DFT results

Pb3Sn2Se4Te (Cm), neutral Pb-on-Sn antisite (next to 6 Se), 30-atom cell, from the pure elements by WC (remark: doubtful: it includes the strain energy of another functional's geometry) → E_form -0.2 eV
Sr3Cu2In4 (C2/m), (110) surface, 4.3 Å film by AM05 → work function 2.2 eV